[r²SCAN+rVV10] Cs2KAs (P2_1/m, #11): mean atomic volume = 37.9 Å³/atom
[r2SCAN] Ca2ZnMoO6 (R3, #146): mean atomic volume = 12.6 Å³/atom